Within B3LYP-D4/C-PCM with 12 explicit outer waters, [WO2(C6H5O)(OH)(H2O)2](aq) (octahedral, singlet, ligand bound by 1 phenolic O; ligand, in any protonation state: phenolate) is found to have a mean bond length from W to the ligand's phenolic O of 1.956 Å, a mean bond length from W to oxo of 1.752 Å, a mean bond length from W to hydroxide of 1.930 Å, a mean bond length from W to water of 2.251 Å, a number of hydrogen bonds donated to the outer waters of 5 and a number of hydrogen bonds accepted from the outer waters of 4.